- ZrSiC2 in P63mc: HSEsol computed band-gap energy 1.2 eV
- rhombohedral Ga3AlSb4 in R3m, No. 160, +2% axial strain along [0001] at fixed cross-section: r2SCAN+D3(BJ) E_strain 3.772 meV atom⁻¹, stress along the uniaxial loading direction (positive for tension) 2.201 GPa
- L12 Ni3Fe in Pm-3m, No. 221, +2.4% (001) biaxial strain, out-of-plane dimension fixed: PBE density of electronic states g(E) within roughly 0.2 eV on either side of the Fermi level 0.749 states/eV per atom, average Fermi velocity 3.243 10⁵ m/s, spin polarisation in the vicinity of the Fermi level -60.08 %, maximum spin magnetic moment on a single atom 2.919 Bohr magnetons; vs lab value: unstrained Ni3Fe (Cu3Au type, Pm-3m): ordered moment 2.99 μB (for Fe, ordered state)
- monoclinic Cd6SeTe5 in Cm, No. 8: Stillinger-Weber (force field) volume 33 Å³/atom